First-principles data

## interstitial H near the interface of HfO2 on GaN(0001), 2.4 Å into the GaN from interface 2, the N face, (000-1), of GaN against HfO2, bonded to 1 N at charge +1, bonded to 3 Ga at charge -1
r²SCAN results
remark: one site in one model; shallow levels aren't counted; its depth differs with its charge
thermodynamically stable charge state for all Fermi levels in the GaN gap: 1 e

## wurtzite AlN (space group P6_3mc), complex formed by B incorporated on the Al sublattice and B incorporated on the Al sublattice, charge -1, spin 1/2, about C1 symmetry, nucleus: Al with 4 N at 1.89 to 1.92 Å, 3.1 Å from the atom with the most spin
DD-PBE0 on HSE06 geometries results
remark: this charge is never the stable one; the isotropic part lacks core polarization
isotropic hyperfine parameter a for ²⁷Al: 24.7 MHz
²⁷Al anisotropic hyperfine constant b (A∥ = a + 2b): 1.58 MHz

## reaction Mo(PF3)6* → Mo(PF3)5* + PF3* on Si-terminated tetragonal MoSi2(112) precovered with 1.8 PF3 per nm², 1.65 nm² cell
harmonic transition-state theory on optB88-vdW//rev-vdW-DF2 results
remark: the same calculation in rev-vdW-DF2 missed its lab check on clean surfaces' barriers; counts from the reactant's rearranged layer; may be too fast, as any rise to the separated fragments isn't counted
decadic logarithm of the reactive sticking coefficient at 300 °C in the absence of blocking by the layer: -6.6

## Na monomer on Ta(110)
transition-state theory on PBEsol results
remark: the same calculation in r2SCAN+rVV10 missed its lab check on barriers; the prefactor is assumed, and may be tenfold off; only a scale, as the barrier is under 3 kT
surface-diffusion hop rate per path, lowest-barrier direction, 25 °C: 1.7e+12 s⁻¹
surface-diffusion hop rate per path, lowest-barrier direction, 100 °C: 2.7e+12 s⁻¹
surface-diffusion hop rate per path, lowest-barrier direction, 250 °C: 5.1e+12 s⁻¹
surface-diffusion hop rate per path, lowest-barrier direction, 400 °C: 7.8e+12 s⁻¹